Calculated properties

Q: What does DFT (PBEsol) give for Y5Ga4 in C2/m, monoclinic?
A: The formation energy per atom is -0.62 eV per atom.

Task: estimate the HSE06 hybrid DFT result for CsLiMoO4 in P63, hexagonal.
Answer: formation energy per atom -2.18 eV per atom

Q: What does PET-MAD-S 1.6 (machine-learned potential) give for BaPdAg2In4 in R-3m, rhombohedral?
A: The formation energy per atom is -0.36 eV per atom.

Q: What does HSE06 hybrid DFT give for BaSrOsRhO6 in R3, rhombohedral (remark: doubtful: it includes the strain energy of another functional's geometry)?
A: The formation energy per atom is -1.81 eV per atom.

Task: estimate the r2SCAN meta-GGA result for CsKIn2F6 in R3, rhombohedral.
Answer: formation energy per atom -2.72 eV per atom

Task: estimate the r2SCAN meta-GGA result for Ni2AuSn in I4/mmm, tetragonal.
Answer: formation energy per atom -0.04 eV per atom

Task: estimate the rMS-RPBEl result for Ti3Ir in Fm-3m, cubic (remark: doubtful: it includes the strain energy of another functional's geometry).
Answer: formation energy per atom -0.51 eV per atom

Task: estimate the DFT (PBEsol) result for SnGe4C2Si in I-4, tetragonal.
Answer: formation energy per atom 0.45 eV per atom

Q: What does DFT (PBEsol) give for SnGeO3 in R-3, rhombohedral (remark: doubtful: it includes the strain energy of another functional's geometry)?
A: The formation energy per atom is -1.45 eV per atom.

Task: estimate the WC result for BeNa2SiSe4 in I-4, tetragonal (remark: doubtful: it includes the strain energy of another functional's geometry).
Answer: formation energy per atom -0.82 eV per atom

Q: What does DFT (PBEsol) give for Cu2ZnSiTe2Se2 in P1?
A: The formation energy per atom is -0.24 eV per atom.

Q: What does DFT (PBEsol) give for CaCoF4 in I41/a, tetragonal?
A: The formation energy per atom is -2.76 eV per atom.